When an O atom (in C4H11O2Si; bonded to C and Si; accepting an H bond from O) of the adsorbed product of the step O-Si(nPr)(OMe)2* + H2O → O-Si(nPr)(OH)(OMe)* + MeOH (earlier: Si(nPr)(OMe)3 binds at O-H and loses OMe as MeOH) on α-cristobalite SiO2(101) with 4.9 single silanols per nm² (coverage 0.61 per nm²) is calculated with PBEsol ΔSCF on r2SCAN+rVV10 geometries (remark: not checked against measurements; the product may have lower forms), the core-level O 1s binding-energy shift (relative to O bonded to C and Si in gaseous Si(nPr)(OMe)3) is 0.22 eV.
When B on Ge's site in alpha-quartz GeO2 (space group P3121) (charge 0, spin 1/2, about C1 symmetry, nucleus: Ge with 4 O at 1.74 Å, 4.43 Å from the atom with the most spin) is calculated with r2SCAN on HSE06 geometries (remark: the isotropic part lacks core polarization), the ⁷³Ge Fermi contact hyperfine interaction is 0.88 MHz and the anisotropic ⁷³Ge hyperfine coupling constant b (A∥ = a + 2b) is -0.03 MHz.
We ran ωB97M-V//ωB97X-D3(BJ) on gaseous Ti(NMe2)(OH)3 (name: (dimethylamido)trihydroxotitanium) (remark: not checked against measurements) and found that its first vertical ionization energy is 8.38 eV, its adiabatic ionization potential is 7.49 eV, its adiabatic electron affinity EA_ad is 0.52 eV and its vertical detachment energy of the anion is 1.25 eV.
When gaseous PtBr4 (name: platinum tetrabromide) is calculated with ωB97M-V//ωB97X-D3(BJ), the Br(4p) character of the attached electron's orbital at the anion's equilibrium geometry is 60 %, the Pt(5d) character of the attached electron's orbital at the anion's equilibrium geometry is 40 % and the r_rms (added-electron orbital, anion at its optimized geometry) is 2.3 Å.
We ran PBEsol on tin substituted for nickel at the (110) twin boundary in MnP-structured NiSi (1.47 at/nm² of solute) (remark: not checked against measurements) and found that its segregation energy from the same sort of site in bulk NiSi (negative if bound) at the most stable site is -0.77 eV.
When gaseous InBr3(py) (name: tribromo(pyridine)indium) is calculated with binary-encounter-Bethe (BEB) theory on Hartree-Fock orbitals with an ωB97M-V threshold (remark: not checked against measurements), the maximum of the total ionization cross section σ_ion(E) for electron collisions is 26.6 Å² and the electron impact energy at maximum σ_ion is 70 eV.
When an intermediate of the gas-phase oxidative addition CoCp(CO) + Si2H6 → Co(SiH3)2Cp(CO) (S = 1, with both the original and the newly formed bonds) is calculated with ωB97M-V//ωB97X-D3(BJ) (remark: not checked against measurements), the H − H(separated reactants) at 298 K is -34.2 kJ/mol.
We ran B3LYP-D4/C-PCM on the first intermediate in the aqueous oxidation of the Ge-S bond of GeH2(OH)-SGeH3 (a cluster model of GeS2) by Br2 (3 further explicit waters, etchant at 1 mol/L, multistep oxidation; at this point: with the bond whole) and found that its Ge-S bond distance (bond to the leaving group) is 2.314 Å.